Simulation summary

compound & system & theory & remark & ⁶⁹Ga isotropic hyperfine coupling [MHz] & anisotropic part (A∥ − a$_{iso}$)/2 of the ⁶⁹Ga hyperfine interaction [MHz] \\
\hline
gallium nitride & titanium interstitial (Ti$_\text{i}$), charge +3, spin 1/2, about Cs symmetry, nucleus: Ga with 4 N at 1.93 to 2.10 Å, 6.31 Å from the atom with the most spin & r2SCAN on HSE06 geometries & rough, as it's sensitive to the k-mesh; the isotropic part lacks core polarization; in a test radical the isotropic part was over 25% off the all-electron value & 6.88 & 0.51 \\
monoclinic gallium oxide & carbon–nitrogen complex (C$_\text{O}$–N$_\text{O}$), charge 0, spin 1/2, on the O site with 3 Ga at a mean 1.87 Å and the O site with 3 Ga at a mean 1.87 Å, about Cs symmetry, nucleus: Ga with 4 O at 1.84 to 1.87 Å, 4.75 Å from the atom with the most spin, mean of 2 alike & HSE06 & this charge is never the stable one; the isotropic part lacks core polarization & 13.3 & 1.45 \\